Crystal, Space group, Case, Method, Remark, Result
ordered SrPd2P1.5Sb0.5, "P-4m2, #115", -, rMS-RPBEl, -, electronic density of states near the Fermi level (within about 0.4 eV) 0.475 states/eV per atom
Nb5Ru, P4/mmm, "(110) surface, 9.1 Å film", vdW-DF2, doubtful: it includes the strain energy of another functional's geometry, surface energy γ 1.91 J/m^2
Sc2PdGa3, "P63/mmc, #194", -, PBEsol, -, softest optical mode frequency at q = 0 (negative if unstable) 73.07 cm-1
CaAgF3, "R3c, #161", "(11-20) slab, 8.9 Å film", r2SCAN, -, IP 6.05 eV
AlOCl, -, "neutral oxygen vacancy defect in a sheet, 24-atom cell, from the pure elements", PBEsol, -, E_form 6.48 eV
Sn4AsTe2S, "P2/m, #10", -, r2SCAN, -, a 7.394 Å; cell length b 4.269 Å; unit-cell parameter c 7.458 Å
Ta3Nb2TiC6, "P1, #1", "neutral niobium vacancy defect (site 1 of 2), 24-atom cell", r2SCAN, -, average outward relaxation of the first-neighbor shell around the defect 0.045 Å; maximum atomic displacement in the host lattice 0.089 Å
ordered Mg0.2Cd0.8O, "I4/mmm, #139", "(110) slab, 9.3 Å film", r2SCAN, -, EA 4.24 eV
trirutile ZnTa2O6, -, "scandium incorporated on the tantalum sublattice, 1 in 8", r2SCAN, -, net spin magnetization integrated over the cell 1.922 μB; largest on-site spin moment 0.187 μB
Ta4CN3, "P-6m2, #187", "(11-20) slab, 7.4 Å film", r2SCAN, -, surface energy γ 3.21 J/m^2
wurtzite CdS, P63mc, "Zr substituting for Cd, 1 in 18", LDA, doubtful: it includes the strain energy of another functional's geometry, substitution energy 0.16 eV
ordered ZnS0.25Se0.75, "Cm, #8", "(010) slab, 7.9 Å film", HSE06, -, mean nearest-neighbour distance 2.358 Å; slab thickness between the outermost nuclei 6.418 Å; shortest interatomic distance d_min 2.275 Å
WSnS4, "Cm, #8", "2D sheet, 4 layers", rVV10, -, electronic density of states near the Fermi level (within about 0.2 eV) 0.354 states/eV per atom
Ru2NiCu, "P2/m, #10", "neutral copper vacancy defect, 32-atom cell", HISS, -, electronic density of states near the Fermi level (within about 0.4 eV) 0.781 states/eV per atom
Ba4CaInAl5, "P-6m2, #187", "mercury incorporated on the aluminum sublattice (4-fold site), 1 in 20", r2SCAN, -, substitution energy -0.11 eV
RbHS, "R3m, #160", "(11-20) slab, 10.3 Å film", r2SCAN+D3(BJ), -, surface energy γ 0.28 J/m^2